Calculated properties

DFT (LDA) gives MgCd2ZnTe4 (Cm) (+1% uniaxial strain along [001]) an effective mass of electrons of 0.08 m_e.
DFT-PBEsol predicts that AgBr (Fm-3m, no. 225) (at the lattice parameters of AgCl) has an effective mass of electrons of 0.18 m_e. In the lab, unstrained AgBr (Fm-3m) shows an electron mass of 0.3 m_e (polaron mass, low magnetic field, approximate, cyclotron resonance).
DFT-PBEsol gives ordered Ge0.25Si0.75 (Cm, no. 8) (+1.5% uniaxial deformation along [100], cell otherwise fixed) an effective mass of electrons of 0.27 m_e.
DFT-PBEsol predicts that HfSiC2 (P63mc, no. 186) has an effective mass of electrons of 0.49 m_e.
DFT-PBE gives rock-salt CaS (Fm-3m, no. 225) (-0.75% (001) biaxial strain) (remark: doubtful) an effective mass of electrons of 0.42 m_e.
AM05 gives NbInBa2O6 (Amm2, no. 38) an effective mass of electrons of 2.37 m_e.
AM05 predicts that Al2In3BP6 (Cm, no. 8) has an effective mass of electrons of 0.41 m_e.
optB88-vdW predicts that Zn2Mg5O7 (R-3m, no. 166) (-2.25% uniaxial deformation along [11-20], cell otherwise fixed) has an effective mass of electrons of 0.35 m_e.
DFT-PBE gives ordered Hf0.5Zr0.5SiO4 (C222, no. 21) (at the lattice parameters of HfZrTi2O8) (remark: doubtful) an effective mass of electrons of 1.28 m_e.
r²SCAN+D3(BJ)-ATM gives ordered Hf0.2Zr0.8O2 (R-3m, no. 166) (under 20 GPa) an effective mass of electrons of 0.83 m_e.
DFT-PBEsol gives ordered Ba0.5Sr0.5HfO3 (Fm-3m, no. 225) an effective mass of electrons of 0.46 m_e.
DFT-PBEsol gives InScZnO4 (R3m) (+1% uniaxial strain along [11-20]) an effective mass of electrons of 0.26 m_e.
optB86b-vdW gives PbAu2S3 (Cc, no. 9) (+1% uniaxial deformation along [010], cell otherwise fixed) an effective mass of electrons of 0.34 m_e.
DFT-r2SCAN gives AlScLu2O6 (I4/m, no. 87) (under 8 GPa) an effective mass of electrons of 0.85 m_e.
PBE+D3(BJ)-ATM gives alpha-cristobalite SiO2 (P41212) (at 1.5 GPa) an effective mass of electrons of 0.50 m_e. In the lab, SiO2 (amorphous) shows an electron mass of 0.5 m_e (film, tunnelling effective mass, thermally grown thin oxide, Fowler-Nordheim tunnelling).
DFT-PBEsol predicts that ordered Sc0.5Ga0.5N (P3m1, no. 156) (+1.5% (11-20) biaxial strain) has an effective mass of electrons of 0.21 m_e.
vdW-DF-cx predicts that Ga3AlB2N6 (Amm2) (at 2 GPa) has an effective mass of electrons of 0.32 m_e.
DFT-PBE gives Hf2Zr3O10 (I4/mmm) (-0.5% biaxial strain in the (001) plane) an effective mass of electrons of 0.86 m_e.
PBEsol+D3(BJ) gives AlGa6Sb2As5 (Cm, no. 8) an effective mass of electrons of 0.03 m_e.
DFT-PBEsol gives ordered W0.5Mo0.5O3 (P4/n, no. 85) (remark: doubtful) an effective mass of electrons of 0.24 m_e.
GFN1-xTB (tight binding) gives ordered Ge0.2Si0.8C (I-4, no. 82) (remark: doubtful) an effective mass of electrons of 0.41 m_e.
DFT (LDA) gives Re2S4Cl5 (P1, no. 1) (remark: doubtful) an effective mass of electrons of 3.56 m_e.
DFT (LDA) gives ordered Sn0.5Si0.5O2 (C2, no. 5) (uniaxial [010] strain of +1.6%) an effective mass of electrons of 0.72 m_e.
DFT (LDA) predicts that θ-Al2O3 (C2/m, no. 12) (applied [010]–[100] shear of +4.5%) has an effective mass of electrons of 0.39 m_e.